{"compound": "hydroxylated α-Al2O3(0001), with 15.3 bridging OH per nm²", "system": "band of the symmetric C-H stretch of CH3 bonded to Si (3 modes per cell) at the reacting site before the step O-SiMe3* + TiCl4 → O-TiCl3* + SiMe3Cl (earlier: SiMe3(NMe2) binds at O-H and loses NMe2 as HNMe2), 1.4 nm² cell", "method": "PBEsol", "remark": "not checked against measurements", "integrated IR absorption intensity per cell, polarised along the surface normal [km/mol]": 1.7}
{"compound": "Cr monomer on Au(111)", "method": "RPBE", "remark": "the same calculation in r2SCAN+rVV10 missed its lab check on metal adatoms", "ΔE_ads from the free atom (negative = exothermic) [eV]": -1.986}
{"compound": "reaction CoCp2(g) + SiCl4(g) + 3 H2(g) → CoSi(s) + 2 CpH(g) + 4 HCl(g)", "method": "ωB97M(2) with measured sublimation enthalpies and rev-vdW-DF2's formation energy of the solid", "remark": "the same calculation in ωB97M-V missed its lab check", "298 K reaction enthalpy [eV]": 2.70}
{"compound": "third transition state in the aqueous cleavage of the Si-Si bond of SiH2-Si on an edge of a ten-atom cage cut from silicon and capped with H, as on a (100) face (a cluster model of silicon) by HF2⁻ with NH4⁺", "system": "3 further explicit waters, etchant at 1 mol/L, its parts already together, associative path; at this point: H transfer", "method": "B3LYP-D4/C-PCM", "Si(central)–Si(leaving) bond length [Å]": 3.705, "imaginary-mode frequency νi (magnitude) [cm-1]": 1297}